{"formula": "zinc blende ZnS", "sg": "F4̄3m, No. 216", "case": "Cr atom occupying a Zn lattice site (CrZn)", "xc": "r2SCAN with HSE06 band edges", "remark": "this method missed its lab check on levels", "zero-phonon energy for electron capture at a centre of charge +1 [eV]": 2.17, "relaxation energy for electron capture in charge state +1 [eV]": 0.41, "mean phonon energy of the q → q − 1 electron-capture transition with q = +1 [meV]": 35, "HR factor S, lower limit (e⁻ capture, charge state +1)": 11.8, "classical electron capture barrier for charge state +1 [eV]": 1.86, "emission linewidth at 300 K for electron capture by the +1 charge state [eV]": 0.37}
{"formula": "β-Ga₂O₃", "case": "Si atom occupying an O lattice site (SiO), threefold (two tetrahedral Ga neighbors) O site, neutral, Si relaxed off the site", "xc": "DFT (PBEsol)", "d(Si–O) for the nearest O atom among the neighbours of Si and of its original site [Å]": 1.80, "longitudinal spring constant between silicon and its nearest oxygen atom among the neighbors of its relaxed and initial positions [eV/Å²]": 10.4, "distance r(Si–Ga) to the 3 nearest Ga atoms adjacent to Si or to its site before relaxation [Å]": 2.23, "spring constant for stretching between silicon and each of the 3 closest gallium atoms adjacent to it or to its initial position [eV/Å²]": 13.8}
{"formula": "polar orthorhombic (Pca21) ZrO2 with Ho on 6.25% of the cation sites and compensating vacancies on 1.56% of the O sites", "case": "stress-free, one quasi-random Zr30Ho2O63 cell, uniform polarization reversal with the polar and spacer layers swapping roles", "xc": "r2SCAN+rVV10", "remark": "this method missed its lab check; real films switch at far lower fields", "theoretical intrinsic coercivity from the steepest slope of the polarization-reversal path, forward [MV/cm]": 7.4, "E_c (intrinsic, max. path slope, backward) [MV/cm]": 5.7}
{"formula": "InP", "case": "vacancy–Si defect pair (VP–SiIn), in its lowest form at each charge", "xc": "r2SCAN meta-GGA", "remark": "the pair may not be bound", "lowest principal value of the defect elastic dipole, q = +2, Fermi energy at the valence-band maximum (expansion positive) [eV]": -2.9, "intermediate principal value of the force dipole tensor (elastic dipole, positive for dilation of the crystal) in the +2 charge state, E_F at the valence band top [eV]": -2.9, "largest elastic dipole eigenvalue at charge +2, Fermi energy at the valence-band maximum (positive if the lattice expands) [eV]": 1.3}
{"formula": "ZrO₂", "sg": "Pca2₁, No. 29", "case": "Fe interstitial (Feᵢ)", "xc": "DD-RSH-CAM", "remark": "a lower state may be missing; less sure for a partly filled d or f shell; a charge may not be stable; this method missed its lab check", "(1+/0) CTL above the VBM [eV]": 5.36, "(1+/0) CTL below the CBM [eV]": 1.11, "(0/1-) CTL above the VBM [eV]": 5.60, "(0/1-) CTL below the CBM [eV]": 0.88, "(1-/2-) CTL above the VBM [eV]": 5.61, "(1-/2-) CTL below the CBM [eV]": 0.87}
{"formula": "shorted metal-ferroelectric-metal structure of Pca2_1 Hf₀.₅Zr₀.₅O₂(001) with Ta-terminated TaN(111) as top and bottom electrodes", "case": "8 cation planes thick, ordered alloy, rock-salt TaN strained to fit the film, abrupt single-domain model, polarization counted from cubic fluorite, with 1/2 O removed for each outermost cation at its top interface, polarized toward the top interface", "xc": "r2SCAN+rVV10", "remark": "not checked against measurements; an electrode reconstructed", "normal component of the electric field within the film (negative if directed against the polarisation) [MV/cm]": -2.3}
{"formula": "amorphous Ga-Zn oxide (Ga:Zn = 5:1)", "case": "O atom (bonded to 3 Ga; to 2 Ga and 1 Zn without the defect; 2.29 Å from the defect) at an O vacancy holding two H (charge +2; as one H on metal and a hydroxyl; the missing O was bonded to 3 Ga; nearest metals Ga at 1.9 Å, Ga at 2.0 Å, Ga at 2.1 Å, Zn at 3.0 Å and Ga at 3.1 Å)", "xc": "HSE06 on r2SCAN geometries", "remark": "such values missed their lab check; a learned potential made the glass", "¹⁷O C_Q [MHz]": 7.41}
{"formula": "gas-phase dissociative electron attachment e⁻ + GaCl3(NHMe2) → GaCl2(NHMe2)⁻ + Cl", "xc": "CCSD(T)//ωB97X-D3(BJ)", "remark": "not checked against measurements", "thermochemical threshold at 0 K [eV]": 2.36}
{"formula": "amorphous Ga-Zn oxide (Ga:Zn = 1:5)", "case": "O atom (bonded to 1 Ga and 2 Zn; 3.26 Å from the defect) at an O vacancy with one H 2.5 Å away (charge -1; as H on metal; the missing O was bonded to 1 Ga and 3 Zn; the metals nearest to the vacant site are Ga at 1.6 Å, Zn at 1.6 Å, Zn at 1.7 Å, Zn at 2.5 Å and Ga at 3.2 Å)", "xc": "LAK on r2SCAN geometries", "remark": "such values missed their lab check; a learned potential made the glass; metals trap two of the electrons, and in HSE06 such forms are almost never as stable as charge +1", "¹⁷O C_Q [MHz]": 4.28}
{"formula": "(Zn, Zr)-codoped Al₀.₇₅Sc₀.₂₅N in the rocksalt structure (8.33% and 8.33% of cation sites, respectively)", "case": "stress-free, one quasi-random Al28Sc12Zr4Zn4N48 cell", "xc": "r2SCAN+rVV10", "effective CN of Zr": 5.9, "mean bond length of zirconium atoms [Å]": 2.168, "effective CN of N": 5.7, "mean bond length of nitrogen atoms [Å]": 2.108}
{"formula": "a-GaZnO (Ga:Zn = 1:1)", "case": "O atom (bonded to 2 Ga and 1 Zn; 2.88 Å from the defect) at an O vacancy holding one H (charge +1; as H on metal; the missing O was bonded to 1 Ga and 2 Zn; nearest metals Zn at 1.7 Å, Zn at 2.0 Å, Ga at 2.9 Å, Ga at 3.0 Å and Ga at 3.4 Å)", "xc": "LAK on r2SCAN geometries", "remark": "such values missed their lab check; a learned potential made the glass", "¹⁷O C_Q [MHz]": -4.35}
{"formula": "amorphous InGaZnO₄ cooled from the melt at 3 K/ps", "case": "Ga atom (neighbours O at 1.82, 1.84, 1.88 and 1.89 Å; nearest metal Zn at 3.11 Å; 2.24 Å from the defect) at interstitial H (charge +1; as a hydroxyl; nearest metals Ga at 2.2 Å, Zn at 2.4 Å, Zn at 2.4 Å, Zn at 2.5 Å and In at 2.7 Å)", "xc": "HSE06 ΔSCF on r2SCAN geometries", "remark": "not checked against measurements; a learned potential made the glass; without the cell's charged background, about 0.2 eV higher per unit of positive charge", "Ga 2p core-level shift (CLS) from the mean Ga binding energy in the pristine film [eV]": 0.29}
{"formula": "In₂O₃ (amorphous)", "case": "O atom (bonded to 3 In; 2.61 Å from the defect) at interstitial H (charge +1; as a hydroxyl; nearest metals In at 2.6 Å, In at 2.6 Å, In at 2.6 Å, In at 2.7 Å and In at 2.8 Å)", "xc": "HSE06 on r2SCAN geometries", "remark": "such values missed their lab check; a learned potential made the glass", "¹⁷O C_Q [MHz]": 4.07}
{"formula": "polar orthorhombic HfO₂ (space group 29) with cation-site La at 6.25% and compensating O vacancies on 1.56% of the O sublattice", "case": "(001) film at -2% biaxial strain, one quasi-random Hf30La2O63 cell, uniform polarization reversal with oxygen crossing the cation planes, through Pbcm", "xc": "r2SCAN+rVV10", "remark": "not checked against measurements", "activation barrier for ferroelectric switching [meV per formula unit]": 145.4, "energy of the switched state relative to the initial state, with the dopant sites unchanged [meV per formula unit]": 5.4, "c-axis spontaneous polarization, half the polarization change on switching [μC/cm2]": 65.1}
{"formula": "2H-WS₂", "case": "C atom occupying a S lattice site (CS), 2H polytype, at the measured lattice, charge -1, C3v symmetry, atom: the defect's C, with 3 W as neighbours", "xc": "r2SCAN meta-GGA", "highest single-atom vibrational wavenumber with all other atoms frozen [1/cm]": 624, "single-atom vibrational frequency along the axis of intermediate stiffness with all other atoms frozen [1/cm]": 618, "Einstein-oscillator wavenumber ν̃_E for one atom vibrating along its axis of smallest force constant in an otherwise rigid lattice [1/cm]": 603}
{"formula": "monoclinic HfO₂", "sg": "P2₁/c, No. 14", "case": "Nb–C defect pair (NbHf–CO), charge -2, spin 1/2, on the O site with 4 Hf at a mean 2.20 Å, about C1 symmetry, nucleus: O with 3 Hf at 2.12 to 2.14 Å and 1 Nb at 2.36 Å, 2.36 Å from the atom with the most spin", "xc": "DD-PBE0 on HSE06 geometries", "Fermi contact hyperfine coupling a_iso of ¹⁷O [MHz]": -6.71, "¹⁷O dipolar hyperfine coupling T (A∥ = a_iso + 2T) [MHz]": -2.11, "¹⁷O C_Q [MHz]": -0.67, "N↑ − N↓ in the atom's Voronoi cell [electrons]": 0.018}
{"formula": "Mo₃Al", "sg": "Pm3̄n, No. 223", "case": "K diffusion via vacancies, on Mo's site, paired with a vacancy of Mo", "xc": "optB86b-vdW on r2SCAN geometries", "remark": "not checked against measurements; activation energies built on it missed their lab check", "migration energy along [010] [eV]": 4.57, "E_m (3D), upper bound [eV]": 5.13, "highest saddle-point energy for solute jumps, relative to the most stable solute–vacancy pair [eV]": 4.57}
{"formula": "clean GaN(101̄0) surface", "case": "ordered monolayer of the carboxylic acid C13H26O2 (R-COOH → RCOO* + H*, R = dodecyl, H* on a surface anion), 4.06 molecules per nm², 2 per cell", "xc": "rev-vdW-DF2", "remark": "this kind of calculation missed its lab check", "ML thickness (top atom of uncoated substrate to top atom of film, leaving out H) [Å]": 13.5}
{"formula": "α-cristobalite SiO2(101) with 4.9 single silanols per nm²", "case": "band of the O-H stretch of hydrogen-bonded OH bonded to Si (the lower in wavenumber of 2 such; one mode per cell) at the reacting site after the step O-Hf(C5H5)(NMe2)2* → O-HfH(C5H5)(NMe2)* + MeN=CH2 (earlier: HfCp(NMe2)3 binds at O-H and loses NMe2 as HNMe2), 1.6 nm² cell", "xc": "r2SCAN+rVV10", "remark": "the product may have lower forms", "avg. bond length (stretching bonds) [Å]": 0.975, "axial component of the bond's Cartesian interatomic force constant [eV/Å²]": 42.1, "hydrogen-bond length from H to H [Å]": 1.66}
{"formula": "monoclinic HfO2(010) between TiN(001) electrodes", "case": "Ti atom (bonded to 4 N at 2.00 to 2.09 Å, 1 F at 2.27 Å and 1 O at 2.29 Å; bonded to the added F; in the electrode's outer plane) at F on N's site (in the electrode's outer plane) in a stack", "xc": "LAK ΔSCF on r2SCAN geometries", "remark": "atoms' shifts narrowly missed their lab check; one small model of the interface; the stack has a lower, rebuilt form", "Ti 2p CLS vs. the same atom with the defect absent [eV]": -0.21}
{"formula": "aqueous-phase reaction Si(CH₂NH₂)(OH)₂-OSiH₃ + H₃PO₄ breaking the Si-O bond (cluster model of a low-k film or silane monolayer)", "case": "3 further explicit waters, etchant at 1 mol/L, associative path", "xc": "LC-ωPBE-D3(BJ)/SMD//B3LYP-D4", "remark": "this method missed its lab check", "activation free energy at 25 °C (largest rise from the reactants or any earlier minimum) [kJ mol⁻¹]": 43.5, "log10 of the per-bond transition state theory rate in s⁻¹ at 25 °C in 1 M etchant": 5.2}
{"formula": "C on O's site with added H near the interface of amorphous Al2O3 on bixbyite In2O3(001)", "case": "0.4 Å into the amorphous Al2O3 from interface 1", "xc": "r2SCAN meta-GGA", "remark": "one site in one model; a metastable level in HSE06; the defect moves or rebonds away from this site; includes a wider rearrangement of the stack; the same calculation in HSE06 missed its lab check", "+4/+3 transition level above the VBM of bixbyite In₂O₃ [eV]": 1.19}
{"formula": "a 4-atom Ag cluster on β-Si3N4(10-10) with 4.5 NH2 and 4.5 NH per nm²", "case": "lowest form found, unreacted with the surface", "xc": "rev-vdW-DF2", "remark": "the same calculation in r2SCAN+rVV10 missed its lab check; may include a change of the surface itself", "energy to remove one atom from the cluster as an isolated adatom [eV]": 1.83}
{"formula": "aqueous reaction H15FSi10 (SMILES F[Si]12[SiH2][SiH]3[SiH2][SiH]([SiH2][SiH]([SiH2]3)[SiH2]1)[SiH2]2) + HOCl → HCl + H15FOSi10 (SMILES F[Si]12O[SiH2][SiH]3[SiH2][SiH]([SiH2][SiH]([SiH2]3)[SiH2]1)[SiH2]2)", "case": "undissociated molecules at 1 mol/L in pure water, no explicit solvent", "xc": "ωB97M-V/C-PCM//B3LYP-D4", "remark": "checked against only a few measurements", "ΔG of reaction (25 °C) [kJ mol⁻¹]": -419.8}
{"formula": "a-InZnO (In:Zn = 1:5)", "case": "In atom (bonded to 5 O; to 6 O without the defect; 3.78 Å from the defect) at interstitial H (charge -1; as a hydroxyl; nearest metals Zn at 2.3 Å, Zn at 2.3 Å, Zn at 2.6 Å, In at 2.6 Å and In at 2.6 Å)", "xc": "HSE06 on r2SCAN geometries", "remark": "such values missed their lab check, which had only other elements; a learned potential made the glass; metals trap two of the electrons, and in HSE06 such forms are almost never as stable as charge +1", "¹¹⁵In NQCC (C_Q) [MHz]": 265}
{"formula": "a-InZnO (In:Zn = 1:3)", "case": "O atom (bonded to 4 Zn; 2.95 Å from the defect) at interstitial H (charge +1; as a hydroxyl; nearest metals Zn at 2.4 Å, Zn at 2.5 Å, Zn at 2.7 Å, In at 2.8 Å and Zn at 3.0 Å)", "xc": "HSE06 on r2SCAN geometries", "remark": "such values missed their lab check; a learned potential made the glass", "¹⁷O C_Q [MHz]": -2.23}
{"formula": "clean Ge(100)-p(2×2) surface with asymmetric dimers", "case": "surface Ge atom (bonded to 4 Ge, and to Hf of the adsorbate; 1.8 Å below the adsorbate-free surface's top heavy atom) beside the adsorbed product of the step Hf(NMe2)3* → Hf(NMe2)2* + NMe2* (earlier: Hf(NMe2)4 dissociates at its bond to NMe2), coverage 0.78 per nm²", "xc": "PBEsol ΔSCF on r2SCAN+rVV10 geometries", "remark": "its lab check passed, but had no case like this; a 3p hole stands in for the 3d one; the product may have lower forms", "Ge 3d5/2 binding energy (referenced to the vacuum level of the adsorbate-free surface, calibrated to one measured line) [eV]": 33.91, "Ge 3d5/2 relative binding energy (substrate line set to zero) [eV]": 0.09}
{"formula": "4H-SiC", "case": "O–Sc defect pair (Oᵢ–Sc_Si), 4H polytype, charge 0, spin 1/2, on the quasi-cubic site of Si, about Cs symmetry, nucleus: Si with 4 C at 1.83 to 1.88 Å, 1.83 Å from the atom with the most spin, mean of 2 alike", "xc": "DD-PBE0 on HSE06 geometries", "remark": "the isotropic part lacks core polarization", "isotropic hyperfine interaction with the ²⁹Si nucleus [MHz]": 25.0, "²⁹Si anisotropic hyperfine parameter b (with A∥ = a + 2b) [MHz]": -0.65}
{"formula": "clean cubic TaN(100) in a distorted geometry", "case": "S atom (in OS; bonded to O, and to Ta of the surface) of reacted SOCl2 (split into OS (on Ta) and 2 × Cl (on Ta)), coverage 0.65 per nm²", "xc": "PBEsol ΔSCF on r2SCAN+rVV10 geometries", "remark": "its lab check passed, but had no case like this; the thin slab distorts; the surface is metastable, as it has a lower form; the slab is probably too thin, so it may be 0.4 eV off; other products may be lower", "binding energy of the S 2p3/2 photoemission line (zero at the Fermi level, calibrated using one measured line) [eV]": 162.21}
{"formula": "GaP", "case": "Va_Ga-mediated Sn_Ga diffusion, path: the lowest for long-range travel, charge -2", "xc": "DFT (PBEsol)", "remark": "not checked against measurements", "migration barrier [eV]": 2.04}
{"formula": "In-Ga-Zn oxide (amorphous, 2:3:1 metal atomic ratio)", "case": "O atom (neighbours Ga at 1.89 Å (which has 4 O), In at 2.21 Å (4 O), In at 2.30 Å (6 O), In at 2.35 Å (4 O); 2.48 Å from the defect) at an O vacancy holding two H (charge 0; as two H on metals; the missing O was bonded to 1 In and 2 Ga; nearest metals Ga at 2.0 Å, In at 2.1 Å, Ga at 2.5 Å, In at 3.0 Å and Ga at 3.4 Å)", "xc": "r2SCAN meta-GGA", "remark": "not checked against measurements; a learned potential made the glass; with the core hole its sign may differ", "O 1s binding energy shift in the initial-state approximation, relative to the O mean in the pristine film [eV]": 0.30, "defect-induced initial-state shift in the O 1s binding energy of the same atom [eV]": -0.42}
{"formula": "shorted metal-ferroelectric-metal structure of Pca2_1 Hf₀.₅Zr₀.₅O₂(001) with N-terminated TiN(111) as top and bottom electrodes", "case": "8 cation planes thick, ordered alloy, rock-salt TiN strained to fit the film, abrupt single-domain model, polarization counted from cubic fluorite, with 1/2 O added for each outermost cation at its top interface, polarized toward the top interface, at the interface that the polarization points toward", "xc": "r2SCAN+rVV10", "remark": "not checked against measurements; an electrode reconstructed", "interfacial O–Ti contact density (O in the film, Ti in the electrode) [per nm²]": 5.0, "shortest distance from a film oxygen atom to an electrode titanium atom [Å]": 1.84, "⟨d⟩ of O(film)–Ti(electrode) contacts [Å]": 1.86, "interfacial Hf–Ti contact density (Hf in the film, Ti in the electrode) [per nm²]": 5.0, "shortest distance from a film hafnium atom to an electrode titanium atom [Å]": 3.42, "⟨d⟩ of Hf(film)–Ti(electrode) contacts [Å]": 3.54}